Computed values

Task: estimate the r2SCAN result for wurtzite BeO [P63mc].
Answer: electron DOS effective mass 0.59 m₀, CB effective density of states at 300 K 1.1e+19 cm⁻³, E_CB2 − E_CB1 4.05 eV, hole mass 1.8 m₀, m_dh* 2.5 m₀ and hole effective density of states (Nv) at 300 K 9.8e+19 cm⁻³

Q: What does r2SCAN give for F5PuSr [C2/c, no. 15]?
A: The formation energy from the elements is -4.15 eV per atom.

Q: What does r2SCAN give for Ge2O7ScY [C2, no. 5]?
A: The ⟨q_Bader⟩(Y) is 2.30 e, the ⟨q_Bader⟩(Sc) is 2.17 e, the ⟨q_Bader⟩(Ge) is 2.50 e and the ⟨q_Bader⟩(O) is -1.35 e.

Q: What does r2SCAN + spin-orbit coupling give for Bi2O12S3 [C2/c, no. 15]?
A: The valence-band spin splitting is 0.00 meV, the k-linear spin-splitting coefficient of the valence band is 0.00 eV Å, the conduction-band spin splitting is 0.00 meV and the spin-splitting parameter α of the conduction band is 0.00 eV Å.